At the DFT-r2SCAN level, the C-H pair (C_{As}–H_{i}) in AlAs (charge -2, C2v symmetry, local vibrational mode: the 11th highest of 14, mostly of atoms other than the defect's H and C, in a phonon gap) shows a fraction of the mode's kinetic energy on an Al atom 1.98 Å from the defect's C (larger fraction of 2 such atoms) of 0.30, a KE(Al)/KE(mode) for Al at 1.98 Å from defect C (lower ratio of 2 such atoms) of 0.27, a fraction of the mode's kinetic energy on an Al atom 1.79 Å from the defect's H (larger fraction of 2 such atoms) of 0.08, a KE(Al)/KE(mode) for Al at 1.79 Å from defect H (lower ratio of 2 such atoms) of 0.07, a modal KE fraction (nearby As, higher value of 2) of 0.04 and a fraction of the mode's kinetic energy on a nearby As atom (smaller contribution of 2 such atoms) of 0.03.